First-principles data

At the B3LYP-D4/C-PCM with no outer waters level, [V(C2H5NO2)(OH)(H2O)4]²⁺(aq) (octahedral, triplet, ligand bound by 1 carboxyl O, protonated at amine N; ligand, in any protonation state: glycinate) shows a length of the bond between V and the carboxyl O of the ligand of 1.991 angstrom, a length of the V–O(H) bond of 1.829 angstrom, a minimum V–O(H2O) bond distance of 2.092 angstrom and a longest V–OH2 bond length of 2.120 angstrom.